Calculated properties

## hexagonal Be1 Ga2 P2 S1 (P-6m2, hexagonal)
LDA results
density of states within about 0.2 eV of the Fermi energy: 0.203 states/eV per atom

## tetragonal La2 Sb1 (I4/mmm, tetragonal), (001) in-plane biaxial strain of +2%, no out-of-plane cell relaxation
PBE results
density of states within about 0.2 eV of the Fermi energy: 1.416 states/eV per atom
ΔE vs. the undeformed cell: 8.715 meV per atom
direction-averaged in-plane stress σ_ip (positive for tension): 2.035 GPa

## hexagonal Co1 Fe2 Pt1 (P-6m2, hexagonal)
PBE results
density of states within about 0.2 eV of the Fermi energy: 1.145 states/eV per atom
mean carrier speed at the Fermi energy: 2.502 10⁵ m/s
spin polarisation in the vicinity of the Fermi level: -63.67 %
highest spin moment of any atom: 2.672 μB

## rhombohedral ordered Hf₀.₇₅Zr₀.₂₅C (R-3m, rhombohedral)
PBE results
density of states within about 0.2 eV of the Fermi energy: 0.142 states/eV per atom